Within r²SCAN, Ga$_{2}$CrN$_{3}$ [#12] is found to have an enthalpy of formation of -0.4 eV atom⁻¹.
Mg$_{3}$ZnTe$_{4}$ [#166] was studied in HSE06, where its enthalpy of formation equals -0.8 eV atom⁻¹.
Within PET-MAD-S 1.6 (machine-learned potential), Sc$_{5}$Al$_{3}$N$_{8}$ [#99] is found to have an enthalpy of formation of -1.8 eV atom⁻¹.
In$_{4}$Al$_{3}$P$_{4}$Sb$_{3}$ [#160] was studied in PET-MAD-S 1.6 (machine-learned potential), where its enthalpy of formation equals -0.3 eV atom⁻¹.
Ca$_{3}$S$_{2}$Te [#164] was studied in PET-OMAD-S+D3(BJ) (machine-learned potential), where its enthalpy of formation equals -2.1 eV atom⁻¹.
Within HSE06, Ru$_{3}$Ir [#187] (remark: doubtful: it includes the strain energy of another functional's geometry) is found to have an enthalpy of formation of 0.0 eV atom⁻¹.
tetragonal LiYO2 [I41/amd] was studied in r²SCAN, where its enthalpy of formation equals -3.2 eV atom⁻¹.
Within PBEsol, SrAgI$_{6}$ [#2] is found to have an enthalpy of formation of -0.9 eV atom⁻¹.
Within PET-OMAD-S (machine-learned potential), IrCuAl$_{2}$ [#67] is found to have an enthalpy of formation of -0.7 eV atom⁻¹.
Ba$_{2}$CuAl$_{2}$ [#166] was studied in MACE-MPA-0 (machine-learned potential), where its enthalpy of formation equals -0.2 eV atom⁻¹.
Within BEEF-vdW, RhAl$_{2}$ [#63] is found to have an enthalpy of formation of -0.8 eV atom⁻¹.
Hg7S2Se2Te3 [R3m] was studied in PBEsol+D3(BJ) (remark: doubtful: it includes the strain energy of another functional's geometry), where its enthalpy of formation equals -0.1 eV atom⁻¹.
BaPt5 [P6/mmm] was studied in r2SCAN+D3(BJ)-ATM, where its enthalpy of formation equals -0.6 eV atom⁻¹.
Within PBEsol, HfTiSi [#139] is found to have an enthalpy of formation of -0.8 eV atom⁻¹.
Within PET-OMat-S (machine-learned potential), TiNbC$_{2}$ [#166] is found to have an enthalpy of formation of -0.7 eV atom⁻¹.
Within r²SCAN, ClK2ORb [P4/mbm] is found to have an enthalpy of formation of -1.6 eV atom⁻¹.